gas-phase ion-pair formation e⁻ + GaMeI2 → GaMeI⁺ + I⁻ + e⁻ by r2SCAN-D4//ωB97X-D3(BJ) (remark: not checked against measurements) → thermochemical threshold at 0 K 6.85 eV
α-cristobalite SiO2(101) slab with single (Q3) silanols at a coverage of 4.9 nm⁻², C atom (in C10H25HfN2O; bonded to 3 H and C; one of 5 alike) of the adsorbed product of the step O-Hf(NEtMe)3* + tBuOH → O-Hf(NEtMe)2(OtBu)* + HNEtMe (earlier: Hf(NEtMe)4 binds at O-H and loses NEtMe as HNEtMe), adsorbed at a surface density of 0.61 × 10¹⁴ per cm² by PBEsol ΔSCF on r2SCAN+rVV10 geometries (remark: its lab check passed, but had no case like this; the product may have lower forms) → C 1s XPS binding energy referred to the vacuum level of the surface before adsorption and calibrated to a single measured peak 289.93 eV
polar orthorhombic (Pca21) HfO2 with Sc on 6.25% of the cation sites and compensating vacancies on 1.56% of the O sites, stress-free, one quasi-random Hf30Sc2O63 cell, uniform polarization reversal through the tetragonal structure by r2SCAN+rVV10 → mean displacement of the anion sublattice relative to the cation sublattice 0.543 angstrom, effective charge per anion over the polarization reversal path -1.95 e
amorphous InGaZnO4 (cooled at 270 K/ps), nearest metal to an H on metal at interstitial H (charge -1) by HSE06 on r2SCAN geometries (remark: such values missed their lab check, which had only other elements; a learned potential made the glass; some sites include a lasting rearrangement of the glass; most sites probably have a lower form) → ¹¹⁵In C_Q magnitude (mean of 6 In sites) 333 MHz, lower end of the range of ¹¹⁵In C_Q magnitudes at 6 indium sites 168 MHz, max. absolute ¹¹⁵In QCC (C_Q, 6 In sites) 507 MHz, spread (1 s.d.) in the absolute value of the nuclear quadrupole coupling constant C_Q of ¹¹⁵In among 6 sites where the atom is indium 116 MHz
Ge, silicon–phosphorus defect pair (Si_Ge–P_Ge), at the measured lattice, charge +1, atom: Si with 1 P at 2.35 Å and 3 Ge at 2.42 Å, part of the defect by HSE06 ΔSCF on r2SCAN geometries (remark: such values missed their lab check; one k-point can split like atoms by about 0.3 eV; the frozen core may make Si's shifts 10 to 20% too large) → Si 2p XPS chemical shift vs. Si on the Ge site (q = 0) 0.69 eV
gas-phase dissociative electron attachment e⁻ + CoCl2(NHMe2) → CoCl(NHMe2)⁻ (as loosely held pieces) + Cl by ωB97M-V//ωB97X-D3(BJ) (remark: not checked against measurements) → thermochemical threshold at 0 K 3.77 eV
monoclinic HfO2, zirconium-for-hafnium substitution, total spin moment of 0 μB in the 0 charge state and 1 μB in the -1 charge state by HISS (remark: from an extrapolated curve; such values missed their lab check) → Franck–Condon energy E_FC in final charge state -1, from the ground-state geometry of initial charge state 0 0.78 eV, HR factor, q = -1, starting at the q = 0 geometry 15
HfI4 adsorbed on β-Si3N4(0001) with 6.0 NH2 and 6.0 NH per nm², coverage 0.67 per nm², intact by r2SCAN+rVV10 → E_def,surf 0.75 eV, adsorbate distortion energy 2.00 eV, interaction energy of the strained adsorbate and surface in the distortion/interaction analysis -3.94 eV, dispersion component of the adsorption energy from the nonlocal correlation functional -0.60 eV, zero-point energy change upon adsorption (ΔZPE) 0.01 eV, highest-frequency harmonic mode of the adsorbate 192 cm⁻¹
reaction Ru(C2H5)Cp(CO)2* + O* → Ru(C2H4)Cp(CO)2* + OH* on Ru(10-15) precovered with 5.9 O per nm², supercell area of 1.69 nm² by harmonic transition-state theory on rev-vdW-DF2 (remark: this method missed its lab check on clean surfaces' barriers; the layer rearranges into a higher form than its reference, and a lower one may exist; the search may have missed a lower arrangement of the layer; may be too fast, as any rise to the separated fragments isn't counted) → base-10 logarithm of the per-site forward rate constant in s⁻¹ at 200 °C and unit coverages -5.7, base-10 logarithm of the per-site forward rate constant in s⁻¹ at 300 °C and unit coverages -2.4, base-10 logarithm of the per-site forward rate constant in s⁻¹ at 400 °C and unit coverages 0.0
RhCl(PF3) + H2O → RhH(OH)Cl(PF3) (gas phase, oxidative addition) by transition-state theory with Eckart tunneling on ωB97M-V//ωB97X-D3(BJ) (remark: this method missed its lab check on rates; needs a change of spin, so may be far slower; may be far slower at low pressure) → base-10 logarithm of the high-pressure-limit probability of reaction per collision on the singlet potential energy surface at 100 °C -9.7, base-10 logarithm of the high-pressure-limit probability of reaction per collision on the singlet potential energy surface at 200 °C -8.6, base-10 logarithm of the high-pressure-limit probability of reaction per collision on the singlet potential energy surface at 300 °C -7.9, base-10 logarithm of the high-pressure-limit probability of reaction per collision on the singlet potential energy surface at 400 °C -7.4
antipolar orthorhombic Hf0.5Zr0.5O2 (Pbca) with 6.25% of the cations replaced by V and 3.12% of the anions by N, fully relaxed, single Hf15Zr15V2O62N2 SQS by HSE06 on r2SCAN+rVV10 geometries (remark: not checked against measurements) → top of the occupied states relative to that of the polar Pca2_1 phase, anion-aligned -0.15 eV, ΔE_C relative to the polar Pca21 phase (aligned at the anions) -0.03 eV
W(110) + 0.9 Cl nm⁻² (terrace), etch step *WOCl3 + *Cl → WOCl4(g) (the W is an adatom, and takes Cl from the terrace), 1.13 nm² supercell by r2SCAN+rVV10 (remark: not checked against measurements) → reaction energy to the separated products 6.33 eV, reaction energy with the product kept adsorbed in its lowest-energy geometry found 1.42 eV, ΔE_des of the volatile product from its most stable adsorbed configuration located 4.91 eV
clean GaN(000-1)-2×2 with Ga adatoms, reaction NH3(g) → NH2* + H* (dissociative adsorption; NH2 goes to the Ga adatom and H to the N rest atom) at an adatom and the nearest rest atom (bare Ga and bare N), 1.05 nm² cell by r2SCAN+rVV10 → zero-point correction to E_a from the adsorbed state -0.14 eV, zero-point energy correction to the transition-state energy relative to the separated reactants -0.01 eV, ZPE contribution to the adsorption energy of the precursor state before reaction 0.13 eV, ZPE correction to the reaction energy, separated reactants → product 0.08 eV
bixbyite Y2O3, manganese-for-yttrium substitution, lowest-energy configuration for each charge state by hybrid DFT (HSE06) (remark: the supercell may bias an open shell's anisotropy; not checked against measurements) → sensitivity of the defect formation energy to biaxial tensile strain in the (001) plane, charge state +1, electron chemical potential at the VBM 170 meV/%, rate of change of the formation energy with uniaxial-stress tensile strain along [110], q = +1, Fermi energy at the valence band edge, lowest value over orientations 53 meV/%, maximum strain derivative of the defect formation energy over orientations, uniaxial tension along [110], charge state +1, Fermi level at the VBM 84 meV/%
asymmetric 35.4° grain boundary (1 -4 1)/(-11 -4 5) (Σ27) in CsCl-type OsAl by DFT (r2SCAN) → area-normalised excess volume 0.47 angstrom, shortest Al–Al interatomic distance 2.52 angstrom, nearest-neighbour Al–Os spacing (minimum) 2.39 angstrom, shortest Os–Os interatomic distance 2.42 angstrom
zinc-blende Si0.5Ge0.5, germanium vacancy, an ordered alloy, charge -3, spin 1/2, about C2v symmetry, nucleus: Ge with 4 Si at 2.41 to 2.56 Å, 2.56 Å from the atom with the most spin, mean of 2 alike by r2SCAN on HSE06 geometries (remark: a lower, rearranged state exists; the state is in doubt) → Voronoi spin population of the atom 0.074 electrons
reaction Al(C2H5)3Cl* + ScCp2* → Sc(C2H5)Cp2* + Al(C2H5)2Cl* on Al/Sc-terminated Al3Sc(111) by r2SCAN+rVV10//rev-vdW-DF2 (remark: the same calculation in rev-vdW-DF2 missed its lab check; close to its periodic image, so may depend on the cell's size; only an estimate, as no saddle converged) → activation energy E_a (reference: reactants adsorbed separately) 0.59 eV
hydrogenated amorphous carbon with 36 atomic percent hydrogen (simulated as C96H54), one NO molecule, most stable site in a single supercell, center 2.84 Å from the nearest unperturbed host atom, shortest guest–host distance d(N–H) = 2.58 Å, static by r2SCAN+rVV10 (remark: the glass is a bond-switching model; the search can miss sites where the gas takes an electron or reacts) → atoms-in-molecules (AIM) net molecular charge -0.06 e, spin moment on the molecule normalized to the free-molecule value 1, intramolecular bond distance 1.171 angstrom, max. glass-atom displacement 0.04 angstrom, strain energy stored in the glass 0.00 eV
cubic diamond (C), substitutional vanadium, lowest-energy configuration for each charge state by hybrid DFT (HSE06) → ΔE_f (q = 0) at a hydrostatic volume change ΔV/V_0 = -1.5% 480 meV, ΔE_f (q = 0) at a hydrostatic volume change ΔV/V_0 = +1.5% -470 meV, strain-induced change in formation energy of the defect in charge state 0, most favourable orientation, (001) biaxial strain of -2% 959 meV, strain-induced change in formation energy of the defect in charge state 0, most favourable orientation, (001) biaxial strain of +2% -1194 meV, formation enthalpy change of the defect in charge state 0 with uniaxial loading along [110] to -1% strain, preferred orientation 228 meV, formation enthalpy change of the defect in charge state 0 with uniaxial loading along [110] to +1% strain, preferred orientation -298 meV
an isolated pair of neutral Cr and Pb atoms, lowest electronic state found, head-on collision, by centre-of-mass energy by scalar-relativistic r2SCAN (remark: not checked against measurements; lacks spin-orbit coupling, which matters here) → internuclear separation at closest approach for E = 1 eV 2.077 angstrom, internuclear separation at closest approach for E = 3 eV 1.930 angstrom, internuclear separation at closest approach for E = 10 eV 1.703 angstrom, internuclear separation at closest approach for E = 30 eV 1.457 angstrom, internuclear separation at closest approach for E = 100 eV 1.162 angstrom
Si(111) with one H on each top Si atom, etch step (*Si)3SiH + Br2(g) → (*Si)2SiHBr + *SiBr (Br2 breaking the Si-Si back bond), 1.15 nm² supercell by r2SCAN+rVV10 (remark: not checked against measurements; a ligand bridges two atoms, which the equation doesn't show; other bonds change too) → reaction energy ΔE_r from the isolated reactants to the product 0.22 eV
clean rutile SnO2(110) surface, reaction Sn* + 4 Hacac(g) → Sn vacancy holding 4 H + Sn(acac)4(g) at a top Sn atom (originally bonded to 5 O), 1.29 nm² supercell by ωB97M-V//r2SCAN+rVV10 (remark: r2SCAN+rVV10 missed its lab check on which materials etch; sensitive to the slab's thickness) → overall energy of reaction per atom etched -1.49 eV
gas-phase reaction Ru(tmm)(CO)2 + Si(OH)(NH2)3 → RuH(OSi(NH2)3)(tmm)(CO)2, second reactant: a molecular model of a silanol on nitride; surface modeled: silicon nitride; tmm: trimethylenemethane by ωB97M-V//ωB97X-D3(BJ) → quantum tunnelling correction factor at 100 °C from the Eckart model for the singlet pathway's highest transition state 1, quantum tunnelling correction factor at 200 °C from the Eckart model for the singlet pathway's highest transition state 1, quantum tunnelling correction factor at 300 °C from the Eckart model for the singlet pathway's highest transition state 1, quantum tunnelling correction factor at 400 °C from the Eckart model for the singlet pathway's highest transition state 1
amorphous In-Ga-Zn oxide (In:Ga:Zn = 1:3:2), Ga atom (bonded to 4 O at 1.86 to 1.90 Å), defect-free, quenched sample 3 by DFT (r2SCAN) (remark: such values missed their lab check; a learned potential made the glass) → gallium-71 quadrupolar coupling C_Q 28.1 MHz, EFG tensor asymmetry 0.58